the gas-phase reaction SeMe(OEt) → SeMe + OEt / a collision-limit estimate on r2SCAN-D4//PBE0-D3(BJ) (remark: not checked against measurements) / log10 of an upper bound on the high-pressure rate constant in s⁻¹ at 200 °C -3.6 / log10 of an upper bound on the high-pressure rate constant in s⁻¹ at 300 °C 0.3 / log10 of an upper bound on the high-pressure rate constant in s⁻¹ at 400 °C 3.1
gas-phase reaction HfCpCl3 → HfCl3 + Cp / a collision-limit estimate on r2SCAN-D4//PBE0-D3(BJ) (remark: not checked against measurements) / log10 of an upper bound on the high-pressure rate constant in s⁻¹ at 200 °C -24.6 / log10 of an upper bound on the high-pressure rate constant in s⁻¹ at 300 °C -16.7 / log10 of an upper bound on the high-pressure rate constant in s⁻¹ at 400 °C -11.2
the gas-phase reaction Bi(iPr)3 → Bi(iPr)2 + iPr / a collision-limit estimate on ωB97M-V//PBE0-D3(BJ) (remark: not checked against measurements) / log10 of an upper bound on the high-pressure rate constant in s⁻¹ at 200 °C 0.0 / log10 of an upper bound on the high-pressure rate constant in s⁻¹ at 300 °C 3.6 / log10 of an upper bound on the high-pressure rate constant in s⁻¹ at 400 °C 6.0
gas-phase reaction Ga(acnac) → Ga + acnac, acnac: 4-methylamino-3-penten-2-onato / a collision-limit estimate on CCSD(T)//PBE0-D3(BJ) (remark: not checked against measurements) / log10 of an upper bound on the high-pressure rate constant in s⁻¹ at 200 °C -26.4 / log10 of an upper bound on the high-pressure rate constant in s⁻¹ at 300 °C -18.8 / log10 of an upper bound on the high-pressure rate constant in s⁻¹ at 400 °C -13.4
gas-phase reaction Hf(nBu)Cl3 → HfCl3 + nBu / a collision-limit estimate on PBE0-D3(BJ) (remark: not checked against measurements) / log10 of an upper bound on the high-pressure rate constant in s⁻¹ at 200 °C -13.4 / log10 of an upper bound on the high-pressure rate constant in s⁻¹ at 300 °C -7.6 / log10 of an upper bound on the high-pressure rate constant in s⁻¹ at 400 °C -3.6
the gas-phase reaction [ZnF2]2 → 2 ZnF2 / a collision-limit estimate on PBE0-D3(BJ) (remark: not checked against measurements) / log10 of an upper bound on the high-pressure rate constant in s⁻¹ at 200 °C 3.3 / log10 of an upper bound on the high-pressure rate constant in s⁻¹ at 300 °C 5.6 / log10 of an upper bound on the high-pressure rate constant in s⁻¹ at 400 °C 7.2
gas-phase reaction [Zn(NHMe)2]2 → 2 Zn(NHMe)2 / a collision-limit estimate on ωB97M(2)//PBE0-D3(BJ) (remark: not checked against measurements) / log10 of an upper bound on the high-pressure rate constant in s⁻¹ at 200 °C 2.9 / log10 of an upper bound on the high-pressure rate constant in s⁻¹ at 300 °C 5.7 / log10 of an upper bound on the high-pressure rate constant in s⁻¹ at 400 °C 7.8
gas-phase reaction GeMe3(OPh) → GeMe3 + OPh / a collision-limit estimate on PBE0-D3(BJ) (remark: not checked against measurements) / log10 of an upper bound on the high-pressure rate constant in s⁻¹ at 200 °C -15.4 / log10 of an upper bound on the high-pressure rate constant in s⁻¹ at 300 °C -9.3 / log10 of an upper bound on the high-pressure rate constant in s⁻¹ at 400 °C -5.0